First-principles data

Within r2SCAN+rVV10//rev-vdW-DF2, the reaction Al(Me-amd)(CH3)2* → Al(Me-amd)(CH3)* + CH3* on Ru(0001) (Me-amd: N,N'-dimethylacetamidinate) (remark: the same calculation in rev-vdW-DF2 missed its lab check; a bond is so stretched that an adsorbate may be little more than its pieces) is found to have an energy barrier for the surface reaction from the adsorbed initial state of 0.15 eV.